[DD-PBE0 on HSE06 geometries] w-AlN, Mn atom occupying an Al lattice site (Mn_{Al}), charge +1, spin 3/2, about Cs symmetry: net spin on all the Al atoms = 0.09 electrons, net spin on all the Mn atoms = 3.03 electrons, net spin on all the N atoms = -0.12 electrons